First-principles data

Q: What does r2SCAN+rVV10 give for the reaction GeH2(g) + Cl* → GeH2Cl* (insertion in a surface bond) at a surface Ge atom on Cl-terminated Ge(111) (1.25 nm² cell) (remark: other bonds change too; the saddle may be that of another motion)?
A: The TS distance between the two Ge atoms that become bonded is 3.23 Å, the TS distance between the Ge and Cl atoms that become bonded is 2.62 Å, the R(Ge-Cl) in the transition-state geometry, bond broken is 2.23 Å and the νi(TS), lower bound is 58 cm^-1.